Computed values

r2SCAN+rVV10 predicts that a (310)-oriented surface of scandium hafnium nitride ScHf3N4 [Pm-3m] has a specific surface energy of 2.52 J m-2.